Computed values

[BEEF-vdW on rev-vdW-DF2 geometries] adsorbate-free Rh(111) surface, ordered monolayer of the alkyne C8H6 (R-C≡CH → RCC* + ½ H2, R = phenyl) (remark: not checked against measurements; a small difference, which magnifies errors): incremental reaction energy per added molecule (3.22 → 4.02 nm⁻², negative if exothermic) = -2.0 eV, incremental reaction energy per added molecule (4.02 → 4.60 nm⁻², negative if exothermic) = 0.8 eV
[HSE06 on r2SCAN geometries] In-Ga-Zn oxide (amorphous, 4:1:1 metal atomic ratio), O atom (bonded to 2 In and 2 Zn at 2.02 to 2.26 Å), pristine, quenched model 7 (remark: such values missed their lab check; a learned potential made the glass): nuclear quadrupole coupling constant C_Q of ¹⁷O = 3.18 MHz